When Ir2Sn2SeS in P-1 (4 + 4 superlattice) is calculated with r2SCAN meta-GGA, the formation energy from the elements is -0.49 eV/atom.
We ran r2SCAN meta-GGA on a free-standing 2D crystal of GeP and found that its ionisation energy is 5.99 eV.
We ran HSE06 hybrid DFT on Ba2ZrPbO6 in C2/m and found that its atomic volume is 15.1 Å³ per atom.
When CuAgC4N6 in C2/m (1 + 1 superlattice) is calculated with EV93 (remark: doubtful), the directionally averaged hole effective mass (harmonic mean) is 6.326 m0.
When LuYGe₂ in Pmma (superlattice, 1/1 stacking) is calculated with SevenNet-0 (machine-learned potential), the formation energy from the elements is -0.88 eV/atom.
When TiZrS₄ in P2/m is calculated with TM (remark: doubtful: it includes the strain energy of another functional's geometry), the formation energy from the elements is -1.52 eV/atom.
When ZnSnTe₂ in P6₃mc is calculated with optPBE-vdW, the formation energy from the elements is -0.27 eV/atom.
We ran HSE06 hybrid DFT on Mo₂NbZrSiGe in P2₁ (superlattice, 2/2 stacking) and found that its formation energy from the elements is -0.61 eV/atom.
When Ni₃Ir₃ZrHf in Pmmm (superlattice, 2/2 stacking) is calculated with MACE-MPA-0 (machine-learned potential), the formation energy from the elements is -0.62 eV/atom.
When Sn₂CaS₃ in P-3m1 is calculated with RPA@r2SCAN, the formation energy from the elements is -1.12 eV/atom.
We ran DFT (PBEsol) on Sn₂Mo₃V₃ in R32 (superlattice, 1/1 stacking) and found that its transverse elastic wave velocity in the polycrystal is 3.286 km s⁻¹ and its Debye temperature from elastic constants is 439.1 K.
When SiGeO₄ in P222₁ (superlattice, 2/2 stacking) is calculated with DFT (PBEsol), the calculated E_gap is 4.50 eV.
We ran MACE-MPA-0 (machine-learned potential) on Co₂IrMo in Amm2 and found that its formation energy from the elements is -0.12 eV/atom.
We ran DFT (PBEsol) on SnAgCuMgTe₄ in P222 (superlattice, 1/1 stacking) and found that its atomic volume is 30.9 Å³ per atom.
When GaIr₂Ge in Pmc2₁ (superlattice, 1/1 stacking) is calculated with DFT (PBEsol), the N(E) within ~0.4 eV of E_F is 0.332 states/eV per atom.
We ran PET-OMAD-S (machine-learned potential) on PtPdZrGe₂ in I-4m2 and found that its atomic volume is 16.7 Å³ per atom.
When NbVSe4 in R3m (1 + 1 superlattice) is calculated with r2SCAN+D3(BJ), the calculated E_gap is 0.00 eV.
We ran PET-OMat-S (machine-learned potential) on Ni₂BC in C2/m (superlattice, 2/2 stacking) and found that its Hill-averaged shear modulus G_H is 70.55 GPa, its Hill-averaged Young's modulus is 190.9 GPa, its polycrystalline Poisson's ratio ν (Hill average) is 0.353, its v_L (polycrystal) is 6.625 km s⁻¹, its transverse elastic wave velocity in the polycrystal is 3.158 km s⁻¹ and its Debye temperature from elastic constants is 523.8 K.
When BaSrMg2O8 in C2 (1 + 1 superlattice) is calculated with MACE-MPA-0 (machine-learned potential), the bulk modulus B is 85 GPa.
When TiHfAs in I4/mmm (superlattice, 1/1 stacking) is calculated with MS1, the N(E) within ~0.4 eV of E_F is 0.714 states/eV per atom.
We ran DFT (PBEsol) on B₂SbP in Pmc2₁ (remark: doubtful: the gap is so narrow that the bands may be inverted) and found that its electron effective mass m* is 0.28 m0.
When chalcopyrite ZnSnAs2 in I-42d is calculated with DFT (PBEsol), the formation energy from the elements is -0.15 eV/atom. Experimentally, it has a formation enthalpy of -58.6 kJ/mol.
We ran OFR2 on SnAg₂AsP in P2/c (superlattice, 2/2 stacking) (remark: doubtful: it includes the strain energy of another functional's geometry) and found that its formation energy from the elements is 0.10 eV/atom.
We ran AM05 on Ag₂Mg₂AsP in P4/nmm (superlattice, 2/2 stacking) (remark: doubtful: it includes the strain energy of another functional's geometry) and found that its formation energy from the elements is -0.28 eV/atom.
We ran r2SCAN meta-GGA on Al₃CuRh₄ in Pmmm and found that its formation energy from the elements is -0.91 eV/atom.
We ran MVS on SrCaO2 in R-3m (1 + 1 superlattice) and found that its electron effective mass m* is 0.53 m0.
We ran SevenNet-0 (machine-learned potential) on Ni₃RuFeCa in P6/mmm (superlattice, 1/1 stacking) and found that its atomic volume is 14.8 Å³ per atom.
We ran TASK on ZrSeS in P2/m and found that its calculated E_gap is 1.18 eV. In experiments on ZrSeS (P-3m1), the band gap is 1.46 eV (single crystal, n-type, approximate).
When MoAsP in Pmc2₁ (superlattice, 1/1 stacking) is calculated with PET-OMAD-S (machine-learned potential), the atomic volume is 15.5 Å³ per atom.
We ran DFT (PBEsol) on Cu₃NiPt₂Pd₂ in P4mm (superlattice, 1/1 stacking) and found that its atomic volume is 13.0 Å³ per atom.
When PbSnCo₂Mn₂Zr₂ in P-4m2 (superlattice, 1/1 stacking) is calculated with DFT (PBEsol) (remark: not the ground state; doubtful: the cells may be in different spin or electronic states, so their differences needn't come from the stated change), the formation energy from the elements is -0.05 eV/atom.
We ran r2SCAN meta-GGA on GaInCu₂Ag₂Sc₂ in P-4m2 (superlattice, 2/2 stacking) and found that its N(E) within ~0.4 eV of E_F is 0.347 states/eV per atom.